Computed values

We ran BEEF-vdW on Oᵢ× in WMn₃O₆ in R3̄ (40-atom cell, from the pure elements) (remark: not the ground state; doubtful: it includes the strain energy of another functional's geometry) and found that its formation energy is -0.89 eV. We ran vdW-DF2 on a neutral Ba vacancy (site 1 of 2) in Ba3ScTi2O9 in P-3m1 (30-atom cell, from the pure elements) (remark: doubtful: it includes the strain energy of another functional's geometry) and found that its formation energy is 9.61 eV. We ran r2SCAN on As_{P} in ZnMgSi₂P₄ in I4̄ (1 in 16) and found that its substitutional energy is 0.26 eV. When FeCrSr₄O₆ in C2/m is calculated with PBEsol (remark: not the ground state; doubtful: the cell and its end members may not have kept one structure), the enthalpy of mixing ΔH_mix from the Immm end members Sr₂FeO₃ and Sr₂CrO₃ is 21.23 meV per atom. We ran r2SCAN on Br substituting for Fe (site 1 of 2) in FeSi2 in Cmce (12.5% Br) and found that its cell parameter a is 10.85 Å, its cell length b is 7.764 Å, its c is 7.696 Å, its average distance from the impurity site to the 8 nearest atoms is 2.750 Å and its relative change in mean atomic volume is 10.58 %. When a neutral In vacancy (site 1 of 3) in Sc2In3Ga3N8 in P3m1 (48-atom cell, from the pure elements) is calculated with PET-OMat-S (machine-learned potential), the formation energy is 5.89 eV. We ran TM on YKO₂(112̄0) surface in P6₃/mmc (5.1 Å film) and found that its calculated bandgap energy is 1.56 eV. When a neutral Se-on-Pt antisite (site 3 of 3) in SnPt3Se8 in P2/m (24-atom cell) is calculated with HSE06+D3(BJ), the calculated largest energy gap near the Fermi level is 0.399 eV and the calculated electronic gap between occupied and empty levels is 0.399 eV. When the (001) surface of tolovkite (IrSbS) in P213 (6.0 Å film) is calculated with r2SCAN, the VBM depth below vacuum is 5.05 eV. When Sn₁₀Au₄Ni(0001) surface in R3̄m (19.9 Å film) is calculated with PBEsol, the calculated bandgap energy is 0.00 eV. We ran MACE-MPA-0+D3(BJ) (machine-learned potential) on SrBaSi in F4̄3m and found that its bulk modulus B0 is 31 GPa. We ran PBEsol on Au₂Pd₃Ca in R3̄m and found that its ΔEf is -0.36 eV atom⁻¹. We ran SevenNet-l3i5+D3(BJ) (machine-learned potential) on V_{In}× in AlGa₃InN₅ in Imm2 (50-atom cell, from the pure elements) and found that its formation energy is 5.48 eV. When V_{Au}× in Au₄Pt₅ in I4/mmm (27-atom cell) is calculated with r2SCAN, the mean outward relaxation of the nearest neighbours around the defect is -0.060 Å and the maximum host-atom displacement is 0.102 Å. When AgLaSrSe₃(100) surface in P2₁/m (22.9 Å film) is calculated with r2SCAN+SOC (remark: doubtful: it includes the strain energy of another functional's geometry), the surface formation energy is 0.73 J/m². When Co₈FeWVTi in Cm is calculated with PET-OMat-S (machine-learned potential), the mean atomic volume is 11.4 Å3/atom.